{"formula": "MoTaN2", "sg": "P63/mmc", "xc": "MACE-MPA-0 (machine-learned potential)", "bulk modulus [GPa]": 423}
{"formula": "TaCo", "sg": "Pm-3m", "xc": "PET-OMat-S (machine-learned potential)", "remark": "not the ground state", "volume [Å³/atom]": 14.6}
{"formula": "α-aluminum", "measured": "shear modulus = 26 GPa (bulk), Young's modulus = 72 GPa (fcc, 298 K), C11 = 112 GPa (single crystal, 293 K), C12 = 61.3 GPa (cubic, single crystal, 298 K)", "xc": "GGA-PBEsol", "density of states within about 0.2 eV of the Fermi level [states/eV per atom]": 0.384, "mean Fermi velocity [10⁵ m/s]": 14.93, "shear modulus (Hill average) [GPa]": 35.11, "Young's modulus (Hill average) [GPa]": 92.31, "elastic constant C11 [GPa]": 122.2, "elastic constant C12 [GPa]": 63.29}
{"formula": "Ni2CoFe", "sg": "Pmma", "case": "(001) in-plane biaxial strain of -1.6%", "xc": "GGA-PBEsol", "remark": "doubtful", "energy relative to the unstrained cell [meV/atom]": 8.229}